DFT results

HSE06 with spin-orbit coupling where it matters, over all directions predicts that CaGaO(BO3) in Ccc2 has an effective mass of electrons of 0.52 m₀.
r2SCAN, over all directions gives CaLiP in Pnma an effective mass of electrons of 0.57 m₀.